Simulation summary

| Formula | Symmetry | Case | Theory | Result |
|---|---|---|---|---|
| ordered Ga$_{0.5}$Al$_{0.5}$As$_{0.75}$P$_{0.25}$ | Fmm2, #42 | - | r2SCAN meta-GGA | polycrystalline transverse sound velocity 3.384 km/s; Debye temperature (elastic) 397.8 K |
| CoAu | P4/mmm | - | TPSS | average DOS within approximately ±0.4 eV of the Fermi level 1.021 states/eV per atom; spin polarization near the Fermi level -71.33 %; maximum local spin moment 1.858 μB; mixing enthalpy (reference states: Au and Co, both in space group Fm$\bar{3}$m) 255.1 meV/atom |
| ZrSnS$_4$ | - | 2D sheet | DFT (PBEsol) | lattice parameter along the a axis 3.629 angstrom; b 6.379 angstrom; mean distance to the closest neighbouring atom 2.547 angstrom; thickness d from the bottommost to the topmost atom 2.932 angstrom; mean Zr–neighbor distance (6 nearest neighbors) 2.566 angstrom |
| Al$_{12}$Mo | Im$\bar{3}$, #204 | - | DFT (PBE) | average DOS within approximately ±0.4 eV of the Fermi level 0.327 states/eV per atom |